DFT results

gaseous Pt(C2H5)(CH3)(cod), cod: 1,5-cyclooctadiene | ωB97X-D3(BJ) | electric dipole magnitude 3.82 D
gaseous Fe(C5H4I)(C5H5) (C5H4I has SMILES Ic1cc[cH-]c1), from the crystal with space group Pc, 4 formula units per primitive cell | rev-vdW-DF2 | magnitude of the molecular dipole 1.92 D | lowest harmonic vibrational wavenumber 34 cm⁻¹ | average length of the Fe–C bonds 2.031 Å
gaseous SiH(N(CH3)2)(NH2)2 | ωB97X-D3(BJ) | electric dipole magnitude 0.78 D
gaseous Hf(OSi(NH2)3)(CH3)2Cp | ωB97X-D3(BJ) | electric dipole magnitude 2.86 D
gaseous In2(C2H6NO)2(Et)4 (C2H6NO has SMILES NCC[O-]), from the crystal structure (P21/c, Z = 2, primitive cell), Al-analogue packing assumed (hypothetical) | rev-vdW-DF2 | magnitude of the molecular dipole 0.40 D | lowest harmonic vibrational wavenumber 20 cm⁻¹ | average length of the In–O bonds 2.236 Å | average length of the In–C bonds 2.190 Å | average length of the In–N bonds 2.607 Å
gaseous MoH(CH2CHCHCH2)2Cl | ωB97X-D3(BJ) (remark: a species has a lower, rearranged form) | electric dipole magnitude 3.91 D
gaseous W((CH3)3CNH)((CH3)3CN)(N(CH3)2)2(NH2NH) | ωB97X-D3(BJ) | electric dipole magnitude 1.09 D
gaseous In2(CH2SiMe3)4(dmae)2 (CH2SiMe3 has SMILES C[Si](C)(C)[CH2-]), from the crystal with space group C2/c, 2 formula units per primitive cell | rev-vdW-DF2 | magnitude of the molecular dipole 1.43 D | average length of the In–O bonds 2.232 Å | average length of the In–C bonds 2.190 Å | average length of the In–N bonds 2.630 Å